{"compound": "NiRh2Sb3", "space_group": "P63/mcm, hexagonal", "method": "r2SCAN+rVV10", "magnetic moment per atom [μB per atom]": 0.0}
{"compound": "TaSi", "space_group": "C2/m, monoclinic", "method": "DFT-r2SCAN", "average volume per atom [A^3/atom]": 16}
{"compound": "ReN (rhenium mononitride)", "space_group": "P63/mmc, hexagonal", "method": "DFT-r2SCAN", "magnetic moment per atom [μB per atom]": 0.0}
{"compound": "Cs2PbSn", "space_group": "C2/c", "method": "r2SCAN+rVV10", "calculated density [g/cm3]": 5.12, "decomposition energy ΔEd (compound minus competing phases) [meV atom⁻¹]": 18, "E_coh per atom [eV atom⁻¹]": 2.44}
{"compound": "CoMnS2", "space_group": "R3m", "method": "DFT-HSE06", "calculated bandgap energy [eV]": 2.5}
{"compound": "BeWN2", "space_group": "P63mc", "method": "DFT-r2SCAN", "shear modulus [GPa]": 195, "Young's modulus [GPa]": 483}
{"compound": "Zr2Ta2Mn3", "space_group": "P6/mmm, hexagonal", "method": "DFT-r2SCAN", "energy gain of the most stable spin configuration, collinear or otherwise, over ferromagnetic alignment [meV per magnetic atom]": 180}
{"compound": "GdZrO4", "space_group": "P-1", "method": "DFT-r2SCAN", "E_form [eV atom⁻¹]": -3.4}